At the r2SCAN meta-GGA level, B2 iron monosilicide shows an E_form of -0.27 eV atom⁻¹. Experimentally, FeSi (P213) has a formation enthalpy of -78.8 kJ/mol (298.15 K).
According to r2SCANh, In3Hf4Ta3O20 [P-1, No. 2] has an E_form of -3.07 eV atom⁻¹.
According to HSE06 hybrid DFT, CaSiB2O6 [P1, No. 1] has an E_form of -2.78 eV atom⁻¹.
According to r2SCAN meta-GGA, ThPdPt2 [Cmcm, No. 63] has an E_form of -1.12 eV atom⁻¹.